First-principles data

| Formula | Symmetry | System | Functional | Result |
|---|---|---|---|---|
| (2 1 0) Br2Pb surface | Pca21, no. 29 | - | r²SCAN+rVV10 | surface energy 0.3 J/m² |
| MnNi | P21/m | (100) surface | r²SCAN | surface energy 1.9 J/m² |
| C14Hf12Mo3 | Cm, no. 8 | no spin | r²SCAN | formation energy -0.9 eV per atom |
| Ga3InN2O3 | P63/mmc, no. 194 | - | HSE06 | calculated least direct gap 2.63 eV; calculated band gap with spin-orbit coupling 2.62 eV; density 6.41 g/cm³; energy above competing phases 46 meV/atom |
| Cu2HfK2Te4 | C222, no. 21 | - | r²SCAN | volume 31 Å³ per atom |
| PbGd2ZrO7 | Imma | - | r²SCAN | density 7.94 g/cm³; energy above competing phases 17 meV/atom; cohesive energy 6.30 eV/atom |
| BaS4Zn3 | P3121, no. 152 | - | r²SCAN+rVV10 | formation energy -1.3 eV per atom |
| Fe4GaPd7 | Pmmm, no. 47 | - | r²SCAN | formation energy -0.2 eV per atom |
| ZnIr2S4 | C2/m | (10-3) surface | r²SCAN | surface energy 0.6 J/m² |
| Ga2Os | Fddd, no. 70 | - | HSE06 | calculated least direct gap 1.58 eV; calculated band gap with spin-orbit coupling 1.22 eV |
| AlCrF6 | R-3, no. 148 | - | HSE06 | calculated band gap 5.6 eV |
| (10-12) Ca2PtSi3 surface | P6/mmm, no. 191 | - | r²SCAN | work function 3.1 eV |
| O4SiTi | F-43m, no. 216 | - | HSE06 | calculated least direct gap 6.10 eV |
| In9AlSb2As8 | P-4 | (120) surface | r²SCAN+rVV10 | surface energy 0.7 J/m² |
| La3PRu2Zn2 | I4/mmm, no. 139 | - | PBEsol | net magnetic moment 0.0 μB per atom |
| Ca4O6Sr | I4/mmm, no. 139 | - | HSE06 | calculated least direct gap 4.30 eV; calculated band gap with spin-orbit coupling 4.28 eV |
| BaCu2Pb6S8 | P4332, no. 212 | - | HSE06 | calculated band gap 1.6 eV |
| OSc2 | P42/mnm, no. 136 | - | r²SCAN | largest atomic moment 0.09 μB; magnetisation 0.00 T; size of the spin polarisation at Fermi level 0.00 %; lead of parallel spins over the best other order -7 meV per magnetic atom |
| Ga4Hf12N9Y6 | C2/m, no. 12 | - | PBEsol | net magnetic moment 0.0 μB per atom |
| HfKO3 | Pm-3m, no. 221 | - | r²SCAN | volume 14 Å³ per atom |
| (01-18) N4TaTi3 surface | R-3m, no. 166 | slab: large | learned potential, on a structure that it relaxed and DFT didn't | adsorption energy of H by a learned potential, on a structure that it relaxed and DFT didn't -0.35 eV; adsorption energy of H less that of N by a learned potential, on a structure that it relaxed and DFT didn't -0.92 eV |
| CuSb | P63/mmc | (0001) surface | r²SCAN | surface energy 0.5 J/m² |
| (1 0 0) Cu3P surface | I-43d, no. 220 | - | RPBE | adsorption energy of O by RPBE 0.91 eV |
| Ag15Li5Po3 | P-3, no. 147 | - | r²SCAN | formation energy -0.3 eV per atom |